crystal, system, method, remark, ⁶⁷Zn NMR quadrupolar coupling parameter C_Q [MHz]
amorphous InGaZnO4 (a-InGaZnO4), "Zn atom (bonded to 5 O at 1.99 to 2.20 Å), defect-free, melt-quenched sample 6", LAK on r2SCAN geometries, such values missed their lab check; a learned potential made the glass, 13.4